Within r2SCAN, a neutral Ta vacancy (next to 8 Mo) in Ta4Mo3Ir [Pmmm] (32-atom cell) is found to have a mean radial displacement of the defect's first coordination shell (positive outward) of -0.027 Å and a largest host-atom relaxation distance of 0.052 Å.
Within PBEsol, a neutral Pb-on-Se antisite (next to 4 Pb and 2 Sn) in Pb5Sn2Se7 [P-1] (28-atom cell) is found to have a mean radial displacement of the defect's first coordination shell (positive outward) of 0.059 Å and a largest host-atom relaxation distance of 0.082 Å.
A neutral Sc-on-Sb antisite in Sc4CoSb [C2/c] (24-atom cell) was studied in r2SCAN, where its mean radial displacement of the defect's first coordination shell (positive outward) equals 0.030 Å and its largest host-atom relaxation distance equals 0.370 Å.
Within r2SCAN+rVV10, neutral S on the Te site (next to 3 Bi) in rhombohedral Ge2Bi2STe4 [R3m] (36-atom cell) is found to have a mean radial displacement of the defect's first coordination shell (positive outward) of -0.047 Å and a largest host-atom relaxation distance of 0.087 Å.
Within r2SCAN, a neutral Ti vacancy defect (11-fold site) in monoclinic Ti3Bi [C2] (32-atom cell) is found to have a mean radial displacement of the defect's first coordination shell (positive outward) of -0.002 Å and a largest host-atom relaxation distance of 0.381 Å.
Within r2SCAN, a neutral C vacancy (next to 1 Hf and 5 Ti) in HfTi4C5 [I4/m] (40-atom cell) is found to have a mean radial displacement of the defect's first coordination shell (positive outward) of 0.102 Å and a largest host-atom relaxation distance of 0.125 Å.
Within r2SCAN, neutral Al on the P site (site 2 of 6) in trigonal GaAl2P3 [P3m1] (48-atom cell) is found to have a mean radial displacement of the defect's first coordination shell (positive outward) of 0.111 Å and a largest host-atom relaxation distance of 0.132 Å.
A neutral Al vacancy in Ti4CrAlN2 [P-6m2] (32-atom cell) was studied in PBEsol, where its mean radial displacement of the defect's first coordination shell (positive outward) equals -0.006 Å and its largest host-atom relaxation distance equals 0.039 Å.
A neutral Ti vacancy defect in tetragonal Hf3TiC2N2 [P4/mmm] (32-atom cell) was studied in r2SCAN, where its mean radial displacement of the defect's first coordination shell (positive outward) equals 0.168 Å and its largest host-atom relaxation distance equals 0.171 Å.
A neutral Ge vacancy defect (site 2 of 6) in triclinic Sn2Si5CGe6 [P1] (28-atom cell) was studied in r2SCAN, where its mean radial displacement of the defect's first coordination shell (positive outward) equals -0.425 Å and its largest host-atom relaxation distance equals 1.708 Å.
Within r2SCAN, neutral Rh on the W site (site 3 of 3) in orthorhombic W3Rh5 [Amm2] (32-atom cell) is found to have a mean radial displacement of the defect's first coordination shell (positive outward) of -0.005 Å and a largest host-atom relaxation distance of 0.071 Å.
Within r2SCAN, a neutral F vacancy (site 3 of 3) in Pd2InF8 [C2/m] (33-atom cell) is found to have a mean radial displacement of the defect's first coordination shell (positive outward) of -0.081 Å and a largest host-atom relaxation distance of 0.535 Å.
Within r2SCAN, a neutral Ca vacancy defect in cotunnite-type CaH2 [Pnma] (24-atom cell) is found to have a mean radial displacement of the defect's first coordination shell (positive outward) of 0.423 Å and a largest host-atom relaxation distance of 2.792 Å.
A neutral Rb vacancy defect (6-fold site) in glaserite-type Rb3NaRu2O8 (42-atom cell) was studied in r2SCAN, where its mean radial displacement of the defect's first coordination shell (positive outward) equals 0.129 Å and its largest host-atom relaxation distance equals 0.130 Å.
Within r2SCAN, a neutral In vacancy (next to 9 In) in CoIn8 [P31m] (27-atom cell) is found to have a mean radial displacement of the defect's first coordination shell (positive outward) of -0.106 Å and a largest host-atom relaxation distance of 0.188 Å.
Within r2SCAN, a neutral N vacancy defect (site 1 of 3) in monoclinic Hf3Zr3CN3 [Cm] (30-atom cell) is found to have a mean radial displacement of the defect's first coordination shell (positive outward) of 0.057 Å and a largest host-atom relaxation distance of 0.082 Å.
A neutral Ti vacancy defect in orthorhombic TiTaRuCo5 [Pmm2] (32-atom cell) was studied in r2SCAN, where its mean radial displacement of the defect's first coordination shell (positive outward) equals -0.088 Å and its largest host-atom relaxation distance equals 0.107 Å.
Within r2SCAN, a neutral Mn vacancy defect (site 2 of 2) in rhombohedral Mn2FeTaO6 [R3] (40-atom cell) is found to have a mean radial displacement of the defect's first coordination shell (positive outward) of 0.153 Å and a largest host-atom relaxation distance of 0.259 Å.
Neutral Rh on the Pd site in RhPdO2 delafossite (28-atom cell) was studied in r2SCAN, where its mean radial displacement of the defect's first coordination shell (positive outward) equals 0.000 Å and its largest host-atom relaxation distance equals 0.054 Å.
Within r2SCAN, neutral Mo on the Ir site in cubic MoCr4Ir [F-43m] (24-atom cell) is found to have a mean radial displacement of the defect's first coordination shell (positive outward) of 0.010 Å and a largest host-atom relaxation distance of 0.019 Å.
Within r2SCAN, a neutral Ga vacancy defect (10-fold site) in monoclinic CaNi4Ga8 [C2/m] (26-atom cell) is found to have a mean radial displacement of the defect's first coordination shell (positive outward) of -0.071 Å and a largest host-atom relaxation distance of 0.212 Å.
Within r2SCAN, a neutral P vacancy in Ba2PI [R-3m] (28-atom cell) is found to have a mean radial displacement of the defect's first coordination shell (positive outward) of 0.099 Å and a largest host-atom relaxation distance of 0.102 Å.
Within r2SCAN, a neutral Ge vacancy defect (site 4 of 4) in tetragonal Ge3C2 [I-4m2] (50-atom cell) is found to have a mean radial displacement of the defect's first coordination shell (positive outward) of -0.234 Å and a largest host-atom relaxation distance of 0.401 Å.
A neutral C vacancy defect (next to 2 Cr and 4 Ti) in triclinic Ti5CrC2N4 [P1] (24-atom cell) was studied in r2SCAN, where its mean radial displacement of the defect's first coordination shell (positive outward) equals 0.063 Å and its largest host-atom relaxation distance equals 0.094 Å.
Within r2SCAN, a neutral Au vacancy defect (12-fold site) in tetragonal Au5AgGa [P4/mmm] (28-atom cell) is found to have a mean radial displacement of the defect's first coordination shell (positive outward) of -0.046 Å and a largest host-atom relaxation distance of 0.096 Å.
A neutral La vacancy defect (14-fold site) in orthorhombic La5GeSi2 [Fmmm] (32-atom cell) was studied in r2SCAN, where its mean radial displacement of the defect's first coordination shell (positive outward) equals -0.035 Å and its largest host-atom relaxation distance equals 0.190 Å.
Within PBEsol, a neutral Sn vacancy in Mn2AgSnSe4 [I-42m] (32-atom cell) is found to have a mean radial displacement of the defect's first coordination shell (positive outward) of -0.384 Å and a largest host-atom relaxation distance of 1.628 Å.
A neutral N vacancy defect (site 5 of 6) in monoclinic ordered Hf3.5Zr0.5N3 [Pm] (28-atom cell) was studied in r2SCAN, where its mean radial displacement of the defect's first coordination shell (positive outward) equals 0.022 Å and its largest host-atom relaxation distance equals 0.117 Å.
A neutral Zn vacancy defect (next to 10 Zn) in triclinic YNiZn11 [P-1] (26-atom cell) was studied in r2SCAN, where its mean radial displacement of the defect's first coordination shell (positive outward) equals -0.070 Å and its largest host-atom relaxation distance equals 0.161 Å.
Within r2SCAN, a neutral P-on-Ga antisite (site 1 of 2) in famatinite-type InGa3P4 [I-42m] (32-atom cell) is found to have a mean radial displacement of the defect's first coordination shell (positive outward) of 0.003 Å and a largest host-atom relaxation distance of 0.042 Å.
A neutral Pd vacancy in HfPd4In3 [I4/mmm] (32-atom cell) was studied in r2SCAN, where its mean radial displacement of the defect's first coordination shell (positive outward) equals -0.037 Å and its largest host-atom relaxation distance equals 0.100 Å.
Within r2SCAN, a neutral Ca-on-Au antisite (next to 12 Au) in CaAu7 [Fm-3m] (32-atom cell) is found to have a mean radial displacement of the defect's first coordination shell (positive outward) of 0.038 Å and a largest host-atom relaxation distance of 0.038 Å.